{"formula": "ZnGaPS", "sg": "R3m", "xc": "r²SCAN with independent particles and HSE06's gap, at long wavelengths", "long-wave birefringence by independent particles": 0.039, "long-wave refractive index by independent particles": 2.62}
{"formula": "monoclinic Mn5O8", "sg": "C2/m", "case": "gap: HSE06, wavelength: 193, thickness: 500", "xc": "r²SCAN+U with independent particles and HSE06's gap, where absorption reaches 1 per μm", "photon energy at which absorption reaches 1 per μm [eV]": 2.48}